DFT results

a free-standing (011) film of 8 cation layers cut from polar orthorhombic (Pca21) ZrO2, polar axis c, with 3 H2O taken up on each face and 1 × (H⁺ taken off on the positive face and H⁺ added on the negative face) per 38 Å² cell / r2SCAN+rVV10 (remark: not checked against measurements) / mean bond length of OH bound to 3 cations (at the polarization's positive face) 2.28 Å / mean Bader charge of OH bound to 3 cations (at the polarization's positive face) -0.70 e